Computed values

At the HSE06 hybrid DFT level, a neutral Cu interstitial defect in ordered Ga0.25Al0.75P0.5As0.5 in R3m (32-atom supercell, elemental reference states) (remark: doubtful: it includes the strain energy of another functional's geometry) shows an E_f of 2.12 eV.
According to r2SCAN meta-GGA, a Cd dopant on an In site (site 2 of 2) in thallium indium bromide TlInBr3 in R3 (1-in-6 replacement) has an a-axis lattice constant of 7.865 Å, a lattice parameter c of 19.91 Å, an average distance from the impurity site to the 6 nearest atoms of 2.794 Å and a relative variation of the volume per atom of -3.013 %.
According to DFT (PBEsol), the (010) surface of La3PtCu in C2/m (4.0 Å film) has a near-Fermi-level density of states (DOS, window half-width ≈ 0.2 eV) of 1.388 states/eV per atom.
At the r2SCAN meta-GGA level, the (10-11) surface of AlP3 in R-3m (10.2 Å film) shows a surface energy σ of 0.53 J/m².
At the r2SCAN+rVV10 level, an In dopant on a Ni site in nickel disilicide in Fm-3m (1-in-16 replacement) shows a substitution energy of 5.29 eV.
At the r2SCAN meta-GGA level, a (1 0 0)-oriented surface of terbium vanadate in I4_1/amd (film thickness 10.7 Å) shows a net magnetization of 1.00 Bohr magnetons per atom.
According to r2SCAN meta-GGA, a Mn dopant on a Ni site (10-fold site) in V-Ni-In compound VNi5In in P4/mmm (1-in-20 replacement) has an a-axis lattice constant of 3.515 Å, a lattice parameter c of 7.427 Å, an average distance from the impurity site to the 10 nearest atoms of 2.574 Å and a relative variation of the volume per atom of 1.250 %.
At the SevenNet-l3i5 (machine-learned potential) level, a Ta dopant on a Ti site (3-fold site) in hafnium titanium aluminum carbide Hf2Ti3Al2C3 in R-3m (1-in-12 replacement) shows a substitution energy of 0.28 eV.